Task: estimate the hybrid DFT (HSE06) result for a neutral C vacancy defect (VC) (site 2 of 2) in Nb5C4N in R-3m (supercell of 40 atoms).
Answer: average DOS within approximately ±0.4 eV of the Fermi level 0.311 states/eV per atom

Task: estimate the TM result for a neutral Ta vacancy defect (VTa) in TaWSe3Te in P-6m2 (supercell of 36 atoms).
Answer: average DOS within approximately ±0.4 eV of the Fermi level 0.347 states/eV per atom

Task: estimate the hybrid DFT (HSE06) result for a substitutional Pb impurity at the In site (PbIn) in MgIn2Ga9 in P4/mmm (on 1 of 8 sublattice sites).
Answer: average DOS within approximately ±0.4 eV of the Fermi level 0.337 states/eV per atom

Task: estimate the MGGAC result for Ta4CoSi in I422.
Answer: average DOS within approximately ±0.4 eV of the Fermi level 0.789 states/eV per atom

Q: What does HSEsol give for a neutral Rh vacancy defect (VRh) in CaMg8Rh4 in C2/m (supercell of 26 atoms)?
A: The average DOS within approximately ±0.4 eV of the Fermi level is 0.340 states/eV per atom.

Task: estimate the HISS result for a neutral Ni antisite on the Y site (NiY) in Y2Ir3NiAl4 in P-4m2 (supercell of 30 atoms).
Answer: average DOS within approximately ±0.4 eV of the Fermi level 0.359 states/eV per atom

Task: estimate the TPSS result for VInO3 in R3c.
Answer: average DOS within approximately ±0.4 eV of the Fermi level 0.382 states/eV per atom, spin polarisation of the electronic states near the Fermi level 98.62 % and largest on-site spin moment 1.805 μ_B

Q: What does DFT (PBEsol) give for CuMn4GaSe8 in I-4m2?
A: The average DOS within approximately ±0.4 eV of the Fermi level is 0.654 states/eV per atom, the spin polarisation of the electronic states near the Fermi level is -4.29 % and the largest on-site spin moment is 3.411 μ_B.